Computed values

AuPF6 (space group F-43m) by SevenNet-0 (machine-learned potential) -> volume 14.7 Å3/atom
ordered Cd$_{0.75}$Zn$_{0.25}$S$_{0.5}$Te$_{0.5}$ (space group R3m, No. 160), (0001) in-plane biaxial strain of -1% by HSE06 -> volume 28.3 Å3/atom
Mn$_3$Ir (space group I4/mmm, No. 139) by PBEsol -> volume 11.4 Å3/atom
SrPbSSe (space group R3m) by B1WC -> volume 27.7 Å3/atom